Computed values

formula & symmetry & method & shear modulus [GPa] & elastic modulus (E) [GPa] \\
\hline
RbAc$_{6}$P$_{5}$Te$_{2}$ & #166 & r²SCAN & 31 & 78 \\
ZnBeSe$_{2}$ & #115 & r2SCAN+rVV10 & 40 & 102 \\